Calculated properties

1. Hf2N2ICl (P21/m): r2SCAN+D4 enthalpy of formation -1.93 eV per atom
2. cubic CaPt3S4 (Pm-3n): r2SCAN+rVV10 enthalpy of formation -0.95 eV per atom
3. tetragonal La2MoO6 (I-42m): r2SCAN+U enthalpy of formation -3.07 eV per atom
4. tetragonal KGaF4 (P4/mmm): r²SCAN enthalpy of formation -2.98 eV per atom